With r2SCAN, we obtain for the (001) surface of Ti2Fe [I4/mmm] (9.4 Å film) (remark: doubtful) an E_surf of 1.66 J m⁻².
Calculations on the V_N^{0} defect (site 4 of 4) in orthorhombic tantalum niobium nitride Ta6NbN7 [Amm2] (28-atom cell) with HSE06 yield a mean density of states in a window of roughly ±0.4 eV centred on EF of 0.178 states/eV per atom.
With HSE06, we obtain for monoclinic SrCu2In5 intermetallic [C2/m] (remark: doubtful: it includes the strain energy of another functional's geometry) a heat of formation of -0.24 eV/atom.
With OFR2, we obtain for tetragonal MgLa2Y intermetallic [I-4m2] an atomic volume of 31.3 Å³ per atom.